Crystal	Symmetry	Case	Method	Result
InGaAlP3	Cm	(0 1 0) facet, 6.0 Å thick	PBE	nearest-neighbor distance averaged over all atoms 2.390 Å; z_max − z_min of the slab's atomic positions 4.549 Å; shortest nearest-neighbor distance 2.334 Å
CdI2-type iron dichloride	-	two-dimensional (2D) nanosheet, 2 layers thick	rev-vdW-DF2	nearest-neighbor distance averaged over all atoms 2.450 Å; thickness between the outermost atoms 8.703 Å; mean layer spacing 5.879 Å
moncheite (platinum ditelluride)	-	(11-20) facet, 6.1 Å thick	PBEsol	nearest-neighbor distance averaged over all atoms 2.611 Å; z_max − z_min of the slab's atomic positions 3.880 Å; shortest nearest-neighbor distance 2.584 Å
HfZrTaSe6	P312	two-dimensional (2D) nanosheet, layer number N = 1	PBE+D3(BJ)	nearest-neighbor distance averaged over all atoms 2.628 Å; thickness between the outermost atoms 3.250 Å; a-axis length 6.294 Å